Computed values

HSE06 gives GaIn$_2$Sc$_2$N$_5$ (space group R$\bar{3}$m, No. 166) a calculated smallest direct gap of 2.911 eV, a shear modulus (Hill average) of 107.1 GPa, a Young's modulus (Hill average) of 274.7 GPa, an elastic constant C11 of 398.7 GPa, an elastic constant C12 of 141.2 GPa and an elastic constant C13 of 101.0 GPa.
HSE06+D3 gives Sn$_2$ZrS$_4$Se$_2$ (space group C2/m, No. 12) (+1.5% (001) biaxial strain) a calculated band gap of 1.2 eV.
HSE06 gives YPd4Cu2Si (space group R-3m) (-0.75% biaxial strain in the (0001) plane) a volume of 15 Å³ per atom.
HSE03 gives Ni$_3$IrTi$_4$ (space group R$\bar{3}$m, No. 166) a volume of 14 Å³ per atom.
SCAN gives AgZrHf (space group I4mm, No. 107) (remark: doubtful: it includes the strain energy of another functional's geometry) an energy relative to the P4/nmm structure of -2.95 meV/atom.
vdW-DF3-opt2 predicts that AlB$_2$ (space group P6/mmm, No. 191) has a bulk modulus of 184 GPa. In experiments on AlB2 (P6/mmm), the bulk modulus is 170 GPa.
r2SCAN+rVV10 predicts that C26H8Br2F14N2O4 (space group P-1) (at 1 GPa) has a mean electron effective mass of 2.16 electron masses.
PBEsol+SOC gives Al$_5$IrFe$_4$ (space group P4/mmm, No. 123) (-1.6% (001) biaxial strain) a density of states within about 0.2 eV of the Fermi level of 0.875 states/eV per atom, a largest spin moment on one atom of 0.755 μB and a largest orbital moment on one atom, in size of 0.045 μB.
PBEsol gives Ni$_4$Ir$_4$Fe (space group I4/mmm, No. 139) a density of 15.95 g/cm³, a mean distance to the nearest neighbour of 2.575 Å, a lattice constant a of 7.795 Å, a lattice constant c of 3.630 Å and a mean distance from the Ir site to its 12 nearest neighbours of 2.587 Å.
HSE12s gives V$_2$ZrN (space group P4/nmm, No. 129) a density of states within about 0.2 eV of the Fermi level of 0.664 states/eV per atom.
r2SCAN predicts that Bi$_2$Zr$_3$As (space group Cmcm, No. 63) has a formation energy of -0.7 eV per atom.
HSE06 gives ZnSnO3 (space group R-3c) a volume of 11 Å³ per atom.
PBEsol predicts that MgZn4Se4Te (space group Imm2) (-2.4% biaxial strain in the (001) plane) has a volume of 24 Å³ per atom.
r2SCAN predicts that Ni$_2$PtFe$_2$Mn (space group P2/m, No. 10) has a net magnetic moment of 1.8 μB per atom.
MACE-MPA-0 (machine-learned potential) predicts that BiLa$_4$SbS$_4$ (space group P4/mmm, No. 123) has a formation energy of -1.5 eV per atom.
MS2 gives CoTiGe (space group P$\bar{6}$2m, No. 189) (at 2.5 GPa) a calculated band gap of 0.0 eV.
LAK gives Zr$_3$SnSe$_6$Te$_2$ (space group P3m1, No. 156) (at 4.5 GPa) a density of states within about 0.4 eV of the Fermi level of 0.191 states/eV per atom.
r2SCAN predicts that SnCd$_2$S$_3$ (space group C2/m, No. 12) (C2/m atomic arrangement) has a hole mass (harmonic mean over directions) of 0.355 m_e and an energy relative to the Immm order of -9.951 meV/atom.
r2SCAN gives Zn$_2$Zr$_5$C$_3$ (space group R$\bar{3}$m, No. 166) a density of states within about 0.2 eV of the Fermi level of 0.517 states/eV per atom.
HSE06 gives RuIr$_5$Ta$_2$Si$_4$ (space group I4/mmm, No. 139) a calculated band gap of 0.0 eV.
r2SCAN gives Cd$_8$Se$_5$STe$_2$ (space group F222, No. 22) a density of 6.819 g/cm³, a mean distance to the nearest neighbour of 2.816 Å, a lattice constant a of 8.172 Å, a lattice constant b of 11.52 Å, a lattice constant c of 16.36 Å and a mean distance from the Cd site to its 6 nearest neighbours of 2.889 Å.
PBEsol predicts that AlGaInScAs$_4$ (space group Pm, No. 6) has a hole mass (harmonic mean over directions) of 0.130 m_e.
PBEsol gives Ga$_2$Ti (space group Cmmm, No. 65) a density of states within about 0.2 eV of the Fermi level of 0.401 states/eV per atom.
OFR2 gives FeCs$_2$Se$_2$O$_6$ (space group R$\bar{3}$m, No. 166) (remark: doubtful) a mean electron effective mass of 4.76 electron masses.
r2SCAN predicts that Chevrel-phase Mo$_6$NpSe$_8$ (space group R$\bar{3}$, No. 148) has a net magnetic moment of 0.2 μB per atom.
r2SCAN gives UCs$_2$O$_2$Cl$_4$ (space group C2/m, No. 12) (+4.5% (010) biaxial strain) a lowest optical phonon at the zone centre (negative if imaginary) of 25.66 cm⁻¹, a mean electronic relative permittivity of 2.651 and a long-wavelength refractive index (mean over directions) of 1.628. Experiment gives unstrained UCs2O2Cl4 (C2/m) a refractive index of 1.695 (at 589 nm, greatest principal value).
r2SCAN predicts that Mn$_2$CsF$_5$ (space group Imma, No. 74) has a net magnetic moment of 0.0 μB per atom.
PBEsol predicts that Ba2LaSbO6 (space group R-3) (-0.5% biaxial strain in the (0001) plane) has a volume of 16 Å³ per atom.
HLE17 predicts that tetragonal MoRb₂OCl₅ (space group No. 107) (in the unit cell of K₂MoOCl₅) has a net magnetic moment of 0.1 μB per atom.
PBEsol predicts that Zr$_4$HfN$_5$ (space group I4/mmm, No. 139) (-2.4% (001) biaxial strain) has a density of states within about 0.2 eV of the Fermi level of 0.302 states/eV per atom, an energy relative to the unstrained cell of 30.66 meV/atom and a mean in-plane stress, positive in tension of -18.69 GPa.
MEAM (force field) gives Co$_7$Fe (space group Fmmm, No. 69) a shear modulus (Hill average) of 80.61 GPa, a Young's modulus (Hill average) of 213.7 GPa, an energy relative to the Fm-3m structure of -2.04 meV/atom, a Poisson's ratio (Hill average) of 0.325, a longitudinal speed of sound in a polycrystal of 5.987 km/s and a transverse speed of sound in a polycrystal of 3.046 km/s.
PET-OMat-S (machine-learned potential) predicts that PdPt$_4$CrP (space group P4/mmm, No. 123) has a volume of 15 Å³ per atom.